{"formula": "CaYSeS", "sg": "R3m, #160", "xc": "DFT (r2SCAN)", "a-axis length [Å]": 4.015, "lattice parameter c [Å]": 20.04, "mass per unit volume [g/cc]": 4.274, "average nearest-neighbor distance [Å]": 2.823}
{"formula": "PtCu6In", "sg": "P-6m2, #187", "case": "pressure: 2.5 GPa", "xc": "DFT (r2SCAN)", "cell volume per atom [Å3/atom]": 13}
{"formula": "TaCo", "sg": "Pmma", "xc": "DFT (r2SCAN)", "N(E) within ~0.4 eV of E_F [states/eV per atom]": 0.995}
{"formula": "Cs4CdZnSi2", "sg": "C2/m, #12", "xc": "revTPSS", "remark": "doubtful: it includes the strain energy of another functional's geometry", "formation energy from the elements [eV atom⁻¹]": 0.0}
{"formula": "NbWIrCu", "sg": "Pmm2", "xc": "DFT-LDA", "N(E) within ~0.2 eV of E_F [states/eV per atom]": 0.598, "average electron speed at the Fermi level [10⁵ m/s]": 4.374}
{"formula": "C36H22Br3N10", "sg": "P-1, #2", "case": "pressure: 0.5 GPa", "xc": "rVV10", "remark": "without LO-TO splitting", "highest phonon wavenumber at q = 0 (without LO–TO splitting) [cm^-1]": 3134}
{"formula": "La2PbI2", "sg": "R-3m, #166", "case": "biaxially strained by +1% in the (001) plane", "xc": "vdW-DF3-opt1", "m_e* [m₀]": 0.34}
{"formula": "TiTa2W4", "sg": "C2/m, #12", "xc": "EAM (force field)", "cell volume per atom [Å3/atom]": 17}
{"formula": "Pb2SSe", "case": "2D sheet", "xc": "HSE06@PBE", "calculated E_gap [eV]": 1.8}
{"formula": "NaOsBr6", "sg": "R-3m", "case": "at 1 GPa", "xc": "DFT (PBEsol)", "calculated E_gap [eV]": 0.0}
{"formula": "MgHgZn3S5", "sg": "Imm2, #44", "xc": "WC", "harmonic mean of the directional hole effective masses [m₀]": 0.462}
{"formula": "Mo2RuCo5", "sg": "Amm2", "xc": "revTPSS", "remark": "doubtful: a missing or small moment may come from starting with too little spin, or none", "N(E) within ~0.2 eV of E_F [states/eV per atom]": 0.918}